First-principles data

Crystal & System & Method & Remark & Result \\
\hline
gaseous SiHEt2 & name: diethylhydridosilicon & binary-encounter-Bethe (BEB) theory on G0W0 levels//ωB97X-D3(BJ) & this method missed its lab check & maximum total ionisation cross section by electron impact 16.4 Å² \\
gaseous c-C2H4O & name: ethylene oxide & binary-encounter-Bethe (BEB) theory on G0W0 levels//ωB97X-D3(BJ) & this method missed its lab check & maximum total ionisation cross section by electron impact 6.79 Å² \\
gaseous CuCl(NCMe) & name: (acetonitrile)chlorocopper & binary-encounter-Bethe (BEB) theory on G0W0 levels//ωB97X-D3(BJ) & not checked against measurements & maximum total ionisation cross section by electron impact 13.3 Å²; electron ionization (EI) cross-section peak energy 94 eV \\
gaseous Si(NMe2)2(OH) & name: bis(dimethylamido)(hydroxo)silicon & binary-encounter-Bethe (BEB) theory on G0W0 levels//ωB97X-D3(BJ) & this method missed its lab check & maximum total ionisation cross section by electron impact 22.7 Å² \\